hexagonal VMoC2 in #194 was studied in r2SCAN, where its maximum local magnetic moment equals 0.63 μ_B, its spontaneous magnetization equals 0.00 T, its magnitude of the spin polarization at the Fermi level equals 0.00 % and its energy gain of the FM state over the most stable alternative spin configuration equals -13 meV per magnetic atom.
triclinic Ni37Ir2O40 in #2 was studied in r2SCAN+U, where its maximum local magnetic moment equals 1.66 μ_B, its spontaneous magnetization equals 0.03 T and its energy gain of the FM state over the most stable alternative spin configuration equals -96 meV per magnetic atom.
Within r2SCAN+rVV10, monoclinic Sr8B7O2N11S4 in #5 is found to have a maximum local magnetic moment of 0.28 μ_B, a spontaneous magnetization of 0.00 T and an energy gain of the FM state over the most stable alternative spin configuration of -67 meV per magnetic atom.
Experiment gives MnAs (P63/mmc) an ordered moment of 2.7 μB (powder, for Mn, 293 K, form factor extrapolated to H = 0, neutron diffraction) and a saturation magnetisation of 0.842 T (298 K). NiAs-type MnAs was studied in r2SCAN, where its maximum local magnetic moment equals 3.73 μ_B, its spontaneous magnetization equals 1.23 T, its magnitude of the spin polarization at the Fermi level equals 8 % and its energy gain of the FM state over the most stable alternative spin configuration equals 74 meV per magnetic atom.
Gd2RuO6 in P-3 was studied in r2SCAN, where its maximum local magnetic moment equals 6.89 μ_B, its spontaneous magnetization equals 0.00 T, its magnitude of the spin polarization at the Fermi level equals 1 % and its energy gain of the FM state over the most stable alternative spin configuration equals -5 meV per magnetic atom.
Within r2SCAN, Ru7IrO16 in Immm is found to have a maximum local magnetic moment of 0.70 μ_B, a spontaneous magnetization of 0.03 T, a magnitude of the spin polarization at the Fermi level of 6 % and an energy gain of the FM state over the most stable alternative spin configuration of -19 meV per magnetic atom.
TiCoGe in P-62m was studied in r2SCAN, where its maximum local magnetic moment equals 1.17 μ_B, its spontaneous magnetization equals 0.00 T, its magnitude of the spin polarization at the Fermi level equals 0.00 % and its energy gain of the FM state over the most stable alternative spin configuration equals -81 meV per magnetic atom.
cubic Fe3Al2Si3O12 in #230 was studied in r2SCAN, where its maximum local magnetic moment equals 3.53 μ_B, its spontaneous magnetization equals 0.24 T and its energy gain of the FM state over the most stable alternative spin configuration equals -4 meV per magnetic atom.
Within r2SCAN, Pb3Sb3O11 in Pn-3 is found to have a maximum local magnetic moment of 0.28 μ_B, a spontaneous magnetization of 0.00 T and an energy gain of the FM state over the most stable alternative spin configuration of -9 meV per magnetic atom.
Within r2SCAN, rhombohedral Ti13Nb3As12 in #146 (remark: the magnetic order is undecided) is found to have a maximum local magnetic moment of 0.42 μ_B, a spontaneous magnetization of 0.01 T, a magnitude of the spin polarization at the Fermi level of 1 % and an energy gain of the FM state over the most stable alternative spin configuration of 0.0 meV per magnetic atom.
monoclinic Mg4FeO5 in #8 was studied in r2SCAN+U, where its maximum local magnetic moment equals 3.46 μ_B, its spontaneous magnetization equals 0.33 T and its energy gain of the FM state over the most stable alternative spin configuration equals -3 meV per magnetic atom.
Within r2SCAN, C11b FeAl2 is found to have a maximum local magnetic moment of 0.90 μ_B, a spontaneous magnetization of 0.00 T, a magnitude of the spin polarization at the Fermi level of 0.00 % and an energy gain of the FM state over the most stable alternative spin configuration of -18 meV per magnetic atom.
Within r2SCAN, hexagonal CoRu3 in #194 is found to have a maximum local magnetic moment of 1.34 μ_B, a spontaneous magnetization of 0.00 T, a magnitude of the spin polarization at the Fermi level of 0.00 % and an energy gain of the FM state over the most stable alternative spin configuration of -36 meV per magnetic atom.
Within HSE06, orthorhombic MnTiN2 in #33 is found to have a maximum local magnetic moment of 3.96 μ_B, a spontaneous magnetization of 0.00 T and an energy gain of the FM state over the most stable alternative spin configuration of -130 meV per magnetic atom.
Within r2SCAN+rVV10, rhombohedral Co3CuGa4 in #146 is found to have a maximum local magnetic moment of 0.95 μ_B, a spontaneous magnetization of 0.29 T, a magnitude of the spin polarization at the Fermi level of 45 % and an energy gain of the FM state over the most stable alternative spin configuration of 11 meV per magnetic atom.
Within r2SCAN, tetragonal La2Co2Si2I in #115 is found to have a maximum local magnetic moment of 0.90 μ_B, a spontaneous magnetization of 0.00 T, a magnitude of the spin polarization at the Fermi level of 0.00 % and an energy gain of the FM state over the most stable alternative spin configuration of -21.9 meV per magnetic atom.
Within r2SCAN, orthorhombic Ti2VN3 in #62 is found to have a maximum local magnetic moment of 1.48 μ_B, a spontaneous magnetization of 0.00 T, a magnitude of the spin polarization at the Fermi level of 0.00 % and an energy gain of the FM state over the most stable alternative spin configuration of -128 meV per magnetic atom.
Within r2SCAN, Bi4Nb10WTcO36 in P-1 (remark: the magnetic order is undecided) is found to have a maximum local magnetic moment of 1.58 μ_B, a spontaneous magnetization of 0.05 T and an energy gain of the FM state over the most stable alternative spin configuration of 0.0 meV per magnetic atom.
orthorhombic Fe4AlB6 in #65 was studied in r2SCAN, where its maximum local magnetic moment equals 2.58 μ_B, its spontaneous magnetization equals 1.09 T, its magnitude of the spin polarization at the Fermi level equals 23 % and its energy gain of the FM state over the most stable alternative spin configuration equals 24 meV per magnetic atom.
Within r2SCAN, Fe14CoGa in Cmmm is found to have a maximum local magnetic moment of 2.83 μ_B, a spontaneous magnetization of 2.38 T, a magnitude of the spin polarization at the Fermi level of 35 % and an energy gain of the FM state over the most stable alternative spin configuration of 99 meV per magnetic atom.
tetragonal CeCo2P2 in #139 was studied in r2SCAN, where its maximum local magnetic moment equals 1.05 μ_B, its spontaneous magnetization equals 0.00 T and its magnitude of the spin polarization at the Fermi level equals 0.00 %.
BaLa2NiO5 in Immm was studied in r2SCAN+U, where its maximum local magnetic moment equals 1.63 μ_B, its spontaneous magnetization equals 0.00 T and its energy gain of the FM state over the most stable alternative spin configuration equals -51 meV per magnetic atom.
Within r2SCAN, triclinic AgSc15O16(SeO3)8 in #1 is found to have a maximum local magnetic moment of 0.74 μ_B.
Within r2SCAN, TaMnCo2Sb2 in P-4m2 is found to have a maximum local magnetic moment of 3.95 μ_B, a spontaneous magnetization of 0.45 T, a magnitude of the spin polarization at the Fermi level of 100 % and an energy gain of the FM state over the most stable alternative spin configuration of 8.4 meV per magnetic atom.